Task: estimate the rev-vdW-DF2 on r²SCAN+rVV10 geometries result for an isolated Mg adatom on free-standing graphene containing a Stone-Wales defect (remark: the same calculation in r2SCAN+rVV10 missed its lab check).
Answer: binding energy (at its deepest site, against the free atom, positive if bound) -0.14 eV, energy relative to the free atom (at the transition state for passing through) 5.15 eV, energy relative to an adatom on the pristine sheet (at its deepest site) 0.29 eV and energy relative to an adatom on the pristine sheet (at the transition state for passing through) 5.31 eV

Task: estimate the RPBE on rescaled r²SCAN geometries result for the interstitial H-H pair in cubic Cu (Fm-3m) (108-atom host supercell) (remark: not checked against measurements).
Answer: binding energy (of the most stable configuration found, positive if they attract) 0.008 eV

Task: estimate the RPBE on r²SCAN+rVV10 geometries result for single gallium adatom on suspended monolayer PtS2 (1T polytype) without defects (remark: the same calculation in r2SCAN+rVV10 missed its lab check).
Answer: binding energy (at its deepest site, against the free atom, positive if bound) 2.09 eV and energy relative to the free atom (at the transition state for passing through) 1.54 eV

Task: estimate the RPBE on r²SCAN+rVV10 geometries result for Nb adatom on free-standing DV-graphene (remark: the same calculation in r2SCAN+rVV10 missed its lab check).
Answer: binding energy (at its deepest site, against the free atom, positive if bound) 7.00 eV, energy relative to the free atom (at the transition state for passing through) -4.72 eV, energy relative to an adatom on the pristine sheet (at its deepest site) -6.27 eV and energy relative to an adatom on the pristine sheet (at the transition state for passing through) -3.99 eV

Q: What does RPBE on r²SCAN+rVV10 geometries give for isolated lithium atom on a free-standing hexagonal BN monolayer with a quadruple vacancy, formed by removing one N atom and the three atoms bonded to it (remark: the same calculation in r2SCAN+rVV10 missed its lab check)?
A: The binding energy (at its deepest site, against the free atom, positive if bound) is 3.38 eV and the energy relative to an adatom on the pristine sheet (at its deepest site) is -3.44 eV.

Task: estimate the r²SCAN+rVV10 result for one Cr atom on free-standing graphene with a single C vacancy whose 3 rim atoms are replaced by N (remark: this method missed its lab check).
Answer: binding energy (at its deepest site, against the free atom, positive if bound) 3.85 eV, energy relative to bulk Cr (at its deepest site) -0.11 eV and energy relative to an adatom on the pristine sheet (at its deepest site) -3.44 eV

Task: estimate the rev-vdW-DF2 result for one Na atom on substrate-free monolayer 1H-TaS2 with an isolated O_S point defect in the top S sublayer (remark: the same calculation in r2SCAN+rVV10 missed its lab check).
Answer: binding energy (at its deepest site, against the free atom, positive if bound) 3.19 eV, energy relative to the free atom (at the transition state for passing through) 1.90 eV, energy relative to bulk Na (at its deepest site) -2.18 eV, energy relative to bulk Na (at the transition state for passing through) 2.92 eV, energy relative to an adatom on the pristine sheet (at its deepest site) -0.17 eV and energy relative to an adatom on the pristine sheet (at the transition state for passing through) 4.92 eV

Q: What does rev-vdW-DF2 on r²SCAN+rVV10 geometries give for one Ru atom on free-standing pristine monolayer 1T-SnS2 (remark: the same calculation in r2SCAN+rVV10 missed its lab check; may not be converged)?
A: The binding energy (at its deepest site, against the free atom, positive if bound) is 5.58 eV and the energy relative to the free atom (at the transition state for passing through) is -3.54 eV.

Q: What does r²SCAN give for the Ti_Ir-N_i pair in cubic Ir (Fm-3m) (supercell of 108 sites, pair distance 3.22 Å, 2 shared host neighbours, N with 4 neighbouring Ir) (remark: not checked against measurements)?
A: The binding energy (positive if they attract) is -0.016 eV.

Task: estimate the HSE06-D3(BJ) on r²SCAN+rVV10 geometries result for atomic nitrogen (one atom) on free-standing pristine ML 1H-MoS2 (remark: barely checked against measurements; a lower state that displaces an atom of the sheet isn't counted).
Answer: binding energy (at its deepest site, against the free atom, positive if bound) 1.04 eV and energy relative to ½ N2 (at its deepest site) 3.83 eV

Task: estimate the rev-vdW-DF2 on r²SCAN+rVV10 geometries result for one Sc atom on free-standing monolayer 1H-WS2 with one W vacancy (remark: the same calculation in r2SCAN+rVV10 missed its lab check).
Answer: binding energy (at its deepest site, against the free atom, positive if bound) 10.44 eV and energy relative to an adatom on the pristine sheet (at its deepest site) -8.63 eV

Task: estimate the rev-vdW-DF2 on r²SCAN+rVV10 geometries result for a single W atom on unsupported pristine trigonal-prismatic (1H) monolayer MoS2 at 4% equibiaxial tensile strain (remark: the same calculation in r2SCAN+rVV10 missed its lab check).
Answer: binding energy (at its deepest site, against the free atom, positive if bound) 5.35 eV and energy relative to the free atom (at the transition state for passing through) -3.65 eV